| Compound | Symmetry | System | Method | Result |
|---|---|---|---|---|
| Al2 As4 Hg1 Si1 | P-42m | - | HSE06 hybrid DFT | theoretical least direct gap 0.96 eV; theoretical band gap with spin-orbit coupling 0.68 eV |
| Li8Sb | P-3m1 | (20-21) surface | r2SCAN meta-GGA | work function 2.59 eV |
| S1 Se1 W1 | P-6m2 | - | r2SCAN+D4 | bulk modulus 53 GPa |
| As1 Co2 Ga1 | Pmm2 | spin-orbit: if heavy | r2SCAN meta-GGA | resistivity at 300 K of a square wire 8 nm wide in r2SCAN, with any correction for spin-orbit coupling 4.4 μΩ cm |